Relaxed structures from a DFT study of C on Si's site near the interface of SiO2 on 4H-SiC(1-100)

They can include metastable forms and reference structures, such as a clean host or a free molecule. Learned potentials proposed many of the starting structures, and made any amorphous part.

A periodic cell (C161H8O138Si223, charge +1, net moment 1 μB), relaxed in HSE06:
530
Lattice="12.3112 10.0772 0 -12.3112 10.0772 0 -0.1149 0.7693 25.09" pbc="T T T"
Si -4.682 5.167 0.191
Si 4.535 5.28 0.189
C -4.541 7.072 0.208
C 7.77 7.072 0.211
C -7.698 7.193 0.168
C 4.614 7.193 0.169
H -9.269 10.026 0.187
H 3.042 10.027 0.191
Si -4.681 15.244 0.197
Si 4.532 15.357 0.186
Si 1.485 5.294 0.331
C 1.497 7.183 0.257
Si 1.485 15.37 0.328
C 1.496 17.26 0.251
Si -1.559 5.144 0.366
C -1.563 7.036 0.38
Si -1.557 15.221 0.367
C -1.564 17.113 0.379
Si 3.033 2.784 1.134
C -3.157 4.54 1.139
Si -9.248 7.76 1.141
Si -6.139 7.77 1.065
Si 3.064 7.761 1.144
Si 6.172 7.77 1.067
Si 3.032 12.862 1.133
C -3.154 14.617 1.142
C -6.23 14.653 1.064
C 6.081 14.653 1.06
Si -0.012 2.647 1.17
Si -3.123 2.695 1.239
C -0.007 4.534 1.187
C 3.041 4.677 1.197
Si -3.092 7.755 1.211
Si -0.025 7.759 1.197
Si 9.219 7.755 1.212
C -9.262 9.628 1.211
C -0.07 9.637 1.213
C 3.05 9.628 1.215
C -6.136 9.653 1.176
C -3.112 9.651 1.198
C 6.173 9.653 1.178
C 9.196 9.651 1.198
Si -0.01 12.725 1.175
Si -6.208 12.768 1.151
Si -3.119 12.773 1.241
Si 6.101 12.768 1.152
C -0.005 14.611 1.189
C 3.04 14.754 1.197
Si -0.025 17.835 1.195
C -0.072 19.714 1.21
C 1.534 2.085 2.038
Si -7.712 10.278 2.031
Si 4.598 10.279 2.035
C -7.754 12.177 2.012
C 1.535 12.163 2.043
C 4.555 12.177 2.015
C -1.565 2.078 2.081
Si -10.807 10.269 2.051
Si -4.64 10.265 2.102
Si -1.582 10.262 2.11
Si 1.505 10.27 2.055
Si 7.669 10.265 2.104
Si 10.727 10.261 2.107
C -4.671 12.161 2.079
C -1.562 12.156 2.086
C 7.637 12.161 2.08
Si -6.197 5.215 2.881
Si -3.13 5.209 2.922
Si 6.116 5.215 2.882
C -6.157 7.114 2.863
C 3.059 7.136 2.932
C 6.153 7.114 2.865
Si -3.126 15.287 2.924
C 3.058 17.213 2.929
Si -0.026 5.198 2.956
Si 3.05 5.249 2.957
C -3.099 7.105 2.96
C -0.022 7.099 2.955
Si -0.024 15.275 2.958
Si 3.049 15.326 2.958
C -3.1 17.182 2.962
C -0.022 17.176 2.954
Si -1.569 2.701 3.837
Si 1.516 2.703 3.817
C -4.665 4.591 3.809
C -1.583 4.588 3.821
C 1.514 4.593 3.847
C 4.591 4.598 3.811
Si -7.703 7.749 3.788
Si -4.643 7.732 3.818
Si -1.56 7.729 3.844
Si 1.517 7.745 3.832
Si 7.667 7.733 3.821
Si 4.608 7.75 3.791
C -10.808 9.631 3.829
C -7.711 9.637 3.812
C 1.504 9.632 3.834
C 4.599 9.638 3.816
Si -7.735 12.784 3.8
Si -4.654 12.781 3.834
Si -1.565 12.779 3.843
Si 1.518 12.781 3.824
Si 4.573 12.784 3.804
Si 7.653 12.781 3.836
C -4.662 14.669 3.808
C -1.579 14.665 3.825
C 4.59 14.675 3.812
Si -1.56 17.806 3.844
Si 1.517 17.821 3.83
C -4.638 9.62 3.857
C -1.571 9.618 3.866
C 7.67 9.621 3.859
C 10.738 9.617 3.862
C 1.516 14.671 3.851
Si -0.029 0.18 4.723
C -0.029 2.077 4.707
Si -9.26 10.257 4.699
Si -6.183 10.26 4.71
Si -3.104 10.256 4.74
Si -0.027 10.259 4.729
Si 3.051 10.259 4.705
Si 6.126 10.261 4.715
Si 9.205 10.256 4.738
C -9.264 12.153 4.697
C -6.194 12.154 4.69
C -3.107 12.154 4.723
C -0.025 12.156 4.718
C 3.047 12.154 4.707
C 6.113 12.154 4.697
C 9.201 12.154 4.72
Si -4.653 5.222 5.588
Si -1.578 5.222 5.594
Si 1.505 5.223 5.615
Si 4.592 5.223 5.582
C -7.711 7.119 5.577
C -4.642 7.114 5.595
C -1.565 7.112 5.617
C 1.513 7.117 5.616
C 4.599 7.12 5.58
C 7.666 7.115 5.6
Si -4.648 15.3 5.587
Si -1.572 15.299 5.6
Si 1.507 15.299 5.622
Si 4.59 15.3 5.586
C -1.565 17.188 5.616
C 1.512 17.193 5.614
Si -0.04 2.702 6.472
C -3.107 4.592 6.485
C -0.047 4.592 6.492
C 3.053 4.591 6.49
Si -6.177 7.74 6.474
Si -3.104 7.74 6.493
Si -0.032 7.74 6.502
Si 3.06 7.738 6.484
Si 6.131 7.742 6.48
C -9.264 9.624 6.479
C -6.177 9.627 6.482
C -3.097 9.628 6.51
C -0.03 9.627 6.505
C 3.047 9.626 6.487
C 6.13 9.628 6.489
C 9.212 9.628 6.507
Si -9.269 12.776 6.46
Si -6.183 12.777 6.452
Si -3.1 12.78 6.492
Si -0.034 12.78 6.487
Si 3.043 12.778 6.475
Si 6.122 12.777 6.461
Si 9.206 12.779 6.489
C -6.187 14.665 6.462
C -3.105 14.669 6.485
C -0.043 14.669 6.504
C 3.054 14.668 6.5
C 6.12 14.664 6.468
Si -3.104 17.817 6.493
Si -0.031 17.813 6.504
Si 3.06 17.812 6.482
C -0.032 19.701 6.497
C 1.492 2.071 7.338
Si -7.721 10.252 7.347
C -7.72 12.147 7.31
C 4.587 12.149 7.332
C -1.564 2.085 7.389
Si -10.806 10.253 7.366
Si -4.641 10.26 7.371
Si -1.56 10.264 7.397
Si 1.507 10.259 7.377
Si 4.587 10.254 7.359
Si 7.671 10.261 7.371
Si 10.75 10.262 7.391
C -4.647 12.153 7.351
C -1.561 12.163 7.4
C 1.497 12.152 7.363
C 7.662 12.154 7.353
C -6.166 7.109 8.244
Si -6.181 15.297 8.223
Si 6.121 15.296 8.232
Si -3.107 5.226 8.261
Si -0.061 5.222 8.266
Si 3.055 5.215 8.269
C -3.102 7.119 8.272
C -0.042 7.114 8.291
C 3.061 7.11 8.276
C 6.138 7.111 8.258
Si -3.1 15.302 8.262
Si -0.052 15.297 8.285
Si 3.053 15.294 8.283
C -3.103 17.195 8.271
C -0.041 17.188 8.29
C 3.061 17.187 8.271
Si 1.478 2.682 9.095
C -4.656 4.592 9.097
C 1.48 4.576 9.121
C 4.613 4.586 9.144
Si -7.687 7.721 9.138
Si 1.51 7.739 9.14
C -10.817 9.615 9.147
C -7.711 9.602 9.113
C -4.633 9.631 9.146
C 4.593 9.605 9.131
C 7.679 9.631 9.144
Si -7.716 12.771 9.053
Si -4.647 12.782 9.113
Si 1.486 12.769 9.129
Si 4.591 12.775 9.081
Si 7.66 12.782 9.117
C -4.652 14.669 9.095
Si 1.51 17.808 9.148
Si -1.566 2.708 9.171
C -1.583 4.602 9.212
Si -4.64 7.746 9.15
Si -1.585 7.749 9.181
Si 4.615 7.725 9.152
Si 7.674 7.747 9.151
C -1.555 9.636 9.178
C 1.5 9.622 9.161
C 10.754 9.633 9.171
Si -1.561 12.789 9.186
C -1.587 14.68 9.219
C 1.489 14.66 9.153
C 4.607 14.665 9.17
Si -1.583 17.821 9.182
C -9.264 12.078 9.847
C -6.207 12.141 9.941
C 3.05 12.109 9.917
Si -9.252 10.197 9.984
Si 3.058 10.211 10.014
Si -6.187 10.259 9.987
Si -3.097 10.274 10.043
Si 6.129 10.261 9.991
Si 9.216 10.272 10.038
C 6.108 12.142 9.956
C -3.118 12.158 10.019
C 9.194 12.155 10.011
C -0.02 2.093 10.085
Si -0.025 10.273 10.082
C -0.016 12.173 10.11
Si -0.027 20.339 10.073
Si -4.666 5.236 10.84
Si -4.656 15.312 10.837
Si 1.461 5.225 10.884
C -7.646 7.114 10.929
C -4.636 7.138 10.938
C 1.504 7.108 10.927
C 7.676 7.133 10.936
Si 1.481 15.31 10.918
C 1.519 17.203 10.93
Si 4.675 5.205 10.963
Si -1.601 5.259 11.012
C -1.603 7.15 10.997
C 4.652 7.095 10.969
Si -1.597 15.334 11.026
Si 4.648 15.296 10.977
C -1.603 17.228 10.993
C 3.04 4.486 11.472
Si -9.291 12.713 11.525
Si 3.034 12.773 11.608
Si 3.076 7.658 11.748
Si -6.244 12.757 11.681
Si 6.066 12.752 11.705
C 3.034 14.66 11.738
C -3.189 4.565 11.778
Si -6.143 7.813 11.834
Si -0.039 7.776 11.792
Si 6.181 7.805 11.84
C 3.069 9.528 11.819
C -9.235 9.581 11.79
C -6.188 9.694 11.764
C -3.093 9.696 11.833
C 6.137 9.674 11.757
C 9.22 9.699 11.829
Si -3.106 12.764 11.789
Si 9.205 12.763 11.778
C -6.099 14.62 11.834
C -3.199 14.645 11.797
Si -0.03 17.839 11.803
Si 3.112 17.775 11.771
Si -0.025 2.737 11.889
C -0.029 4.642 11.928
Si -3.146 7.823 11.872
C -0.019 9.628 11.881
Si -0.015 12.829 11.925
C 6.209 14.625 11.852
C -0.047 14.726 11.932
Si -3.138 17.9 11.869
C -0.022 19.706 11.875
C 1.597 2.059 12.609
C -7.822 12.227 12.564
C -4.717 12.198 12.619
C 4.512 12.159 12.583
C 7.603 12.203 12.625
C -1.578 2.09 12.697
Si -10.748 10.225 12.677
Si 1.565 10.222 12.696
Si -7.73 10.315 12.66
Si -4.666 10.335 12.661
Si 4.596 10.271 12.652
Si 7.649 10.339 12.657
C 1.615 12.125 12.653
C -1.581 12.164 12.712
Si -1.554 10.293 12.789
Si 10.758 10.293 12.784
O -3.605 4.937 13.132
O -3.643 15.025 13.15
O 3.285 16.999 13.22
O 3.181 6.726 13.258
O -0.025 7.113 13.302
O -0.068 17.185 13.304
Si 2.991 15.409 13.44
O -5.924 7.521 13.462
O 6.383 7.511 13.469
O -3.339 7.569 13.502
Si -5.182 14.51 13.503
Si 7.16 14.524 13.511
O -3.344 17.654 13.5
Si 0.107 5.528 13.566
Si 0.085 15.591 13.617
H -1.636 2.484 13.719
H -1.648 12.553 13.737
C 2.871 5.596 13.761
O 2.063 2.628 13.875
O 2.124 12.598 13.932
O -5.008 12.903 13.857
O 7.319 12.913 13.865
O 3.783 4.721 14.024
Si -8.643 13.041 14
O 1.688 5.32 14.139
H 4.642 9.822 14.059
H -7.693 9.896 14.076
Si 3.764 12.852 14.118
O -10.589 9.737 14.208
O -4.696 9.738 14.177
O 1.737 9.722 14.227
O 7.609 9.744 14.174
O 1.568 15.325 14.182
Si -4.649 8.112 14.334
Si 7.661 8.122 14.328
O 4.006 14.476 14.308
O -1.473 9.817 14.355
O 10.816 9.845 14.361
O -5.652 5.133 14.847
O -0.771 5.077 14.818
O -5.857 15.126 14.802
O -0.911 15.199 14.824
O -8.07 12.555 15.383
O 4.201 12.162 15.484
Si 1.755 19.088 15.648
O 2.839 7.77 15.726
Si 1.784 9.024 15.68
O 2.785 17.833 15.728
O -4.631 7.848 15.927
O 7.658 7.854 15.918
Si -1.1 9.435 15.89
O 0.232 18.617 15.948
Si -1.125 19.511 15.89
O 0.261 8.537 15.968
Si -0.951 4.697 16.388
O -7.242 6.425 16.428
Si -0.919 14.796 16.391
Si -6.163 15.281 16.378
Si 6.113 15.262 16.363
O -1.259 3.115 16.46
O 5.136 6.47 16.478
O -1.258 13.217 16.47
O -2.33 8.717 16.616
O -2.355 18.789 16.615
O -10.021 10.127 16.706
Si -8.316 7.555 16.803
Si 4.026 7.572 16.842
O 2.308 10.11 16.765
O -0.753 10.737 16.754
O 11.543 10.719 16.782
Si 4.229 12.929 16.91
Si -8.101 13.059 16.916
O 5.518 13.871 16.929
O -2.203 5.462 17.027
O -7.674 9.06 17.017
O -4.731 15.342 17.049
O 2.95 3.971 17.108
O 4.654 9.066 17.097
O -6.81 13.984 17.101
O 2.997 13.951 17.098
O 0.519 15.03 17.129
O 0.443 4.972 17.191
Si -3.781 8.377 17.242
Si 8.502 8.379 17.239
O -2.079 15.582 17.173
O -4.899 5.321 17.261
Si -0.576 2.049 17.47
Si -0.579 12.138 17.464
Si -8.698 10.188 17.648
O 0.973 2.46 17.689
Si 3.617 10.178 17.734
O 0.968 12.523 17.711
O -8.119 11.697 17.779
Si 1.578 14.019 17.843
Si 1.536 3.968 17.872
O 4.21 11.671 17.933
Si -3.509 5.552 17.991
O -4.52 9.65 17.973
O 7.776 9.657 17.97
Si -3.473 15.628 17.984
O 3.269 7.148 18.21
O 3.281 17.246 18.206
O -3.596 7.158 18.328
O -3.672 17.225 18.32
O -1.224 2.151 18.933
O -1.248 12.215 18.92
O -3.416 4.377 19.119
O -9.06 9.67 19.138
O -3.486 14.461 19.12
O 3.217 9.624 19.201
O 1.819 4.336 19.408
O 1.854 14.417 19.378
Si -8.959 8.092 19.537
Si -4.291 10.223 19.511
Si 8.008 10.226 19.507
Si 3.344 8.044 19.565
O -2.722 9.814 19.648
O 9.578 9.813 19.645
O -4.429 11.883 19.782
O 7.881 11.888 19.774
O -7.498 7.827 20.156
O 4.818 7.783 20.155
Si -3.769 13.351 20.303
Si 8.554 13.353 20.297
O -0.607 8.2 20.37
O 2.078 17.803 20.429
O -0.62 18.272 20.36
Si -1.027 2.184 20.54
O 2.082 7.641 20.457
O -5.299 9.341 20.479
O 7 9.338 20.472
Si -1.025 12.273 20.523
Si -1.636 9.409 20.769
Si -1.648 19.476 20.765
Si 1.205 4.359 20.904
Si 1.23 14.444 20.868
O 0.192 3.11 21.04
O 0.197 13.208 20.998
O 0.447 15.861 21.027
O -2.409 2.821 21.071
O 0.403 5.766 21.063
Si 0.619 7.374 21.078
Si -6.203 8.097 21.078
Si 6.108 8.087 21.078
O 11.52 10.747 21.065
O -0.785 10.762 21.064
O -2.404 12.918 21.058
Si 0.631 17.471 21.057
O -5.385 6.703 21.246
O 6.935 6.7 21.254
O -4.533 14.281 21.429
O 7.784 14.293 21.409
O 2.437 4.157 21.965
O -2.622 8.995 21.97
O 9.676 8.984 21.965
O 2.44 14.233 21.956
Si -4.516 5.67 22.161
Si -4.514 15.739 22.171
O -3.077 6.447 22.352
O -3.074 16.513 22.362
O -6.82 8.363 22.54
O 5.485 8.362 22.535
O 0.639 7.907 22.588
O 0.644 17.987 22.574
Si -2.932 7.902 23.084
O -9.37 8.984 23.142
O 2.94 8.979 23.142
Si -2.934 17.973 23.086
Si 2.747 4.514 23.512
Si 2.744 14.59 23.505
Si -7.833 8.94 23.633
Si 4.477 8.938 23.632
O -4.993 5.478 23.713
Si 1.412 8.799 23.668
O -11.546 10.305 23.705
O 0.768 10.306 23.709
O -4.996 15.553 23.721
Si 1.412 18.875 23.661
O 4.096 5.423 23.772
O -7.34 10.501 23.762
O 4.969 10.499 23.763
O 4.092 15.5 23.769
O 1.461 5.424 23.925
O -4.303 8.245 23.929
O 8.007 8.24 23.93
O -1.814 10.947 23.918
O 10.493 10.946 23.916
O -4.659 10.979 23.883
O 7.649 10.976 23.883
O 1.459 15.499 23.922
H -1.624 5.5 24.045
H -1.62 15.575 24.047
O -1.659 8.114 24.067
O -1.659 18.192 24.066
Si -0.329 1.036 24.584
O 2.863 3.266 24.58
Si -0.327 11.115 24.587
Si -6.132 11.197 24.574
Si 6.176 11.196 24.576
Si -3.237 11.284 24.624
Si 9.07 11.283 24.623
O 2.86 13.344 24.579
O -0.092 2.653 24.784
O -0.089 12.73 24.788
O -6.344 12.804 24.764
O 5.963 12.803 24.766
O -3.225 12.904 24.833
O 9.08 12.903 24.831
